monoclinic ZrO₂, F dopant on an O site paired with an Al dopant on a Zr site (F(O)–Al(Zr)), charge +1, spin 1/2, on the O site with 3 Zr at a mean 2.09 Å, about C1 symmetry, nucleus: Zr with 7 O at 2.03 to 2.32 Å, 2.13 Å from the atom with the most spin by PBEsol on HSE06 geometries (remark: a lower, rearranged state exists; the isotropic part is numerically unsure by about 3 MHz; the isotropic part lacks core polarization) -> isotropic ⁹¹Zr HFCC 10.2 MHz
monoclinic HfO₂ (space group P2₁/c), Zr dopant on a Hf site paired with a N dopant on an O site (Zr(Hf)–N(O)), charge +2, spin 1/2, on the O site with 3 Hf at a mean 2.08 Å, about C1 symmetry, nucleus: Zr with 6 O at 2.04 to 2.28 Å and 1 N at 2.15 Å, part of the defect, 2.15 Å from the atom with the most spin by HSE06 hybrid DFT (remark: the isotropic part is numerically unsure by about 3 MHz; the isotropic part lacks core polarization) -> isotropic ⁹¹Zr HFCC 4.13 MHz
ordered Hf₀.₅Zr₀.₅O₂ (space group Pc), Ta dopant on a Hf site paired with an Al dopant on a Zr site (Ta(Hf)–Al(Zr)), polar orthorhombic phase, Hf and Zr in alternate (001) planes, charge -1, spin 1/2, about C1 symmetry, nucleus: Zr with 7 O at 2.05 to 2.31 Å, 3.43 Å from the atom with the most spin by r2SCAN on HSE06 geometries (remark: hardly checked against measurements for such a metal; the isotropic part is numerically unsure by about 3 MHz; the isotropic part lacks core polarization; in a test radical the isotropic part was over 25% off the all-electron value) -> isotropic ⁹¹Zr HFCC -1.60 MHz